ligand-exchange pathway from HfI4 + Ga(CH3)3 to Hf(CH3)I3 + Ga(CH3)2I in the gas phase
functional: ωB97X-D3(BJ)
distance between the newly bonded Hf and C atoms in the first product: 2.16 Å
Mayer bond order of the first product's new hafnium–carbon bond: 1.14
Hirshfeld charge q(Hf) in the first product: 0.49 e
length of the newly formed Ga–I bond in the second product: 2.49 Å
Ga–I Mayer bond order in the second product (new bond): 1.03
charge on the gallium centre in the second product by Hirshfeld partitioning: 0.47 e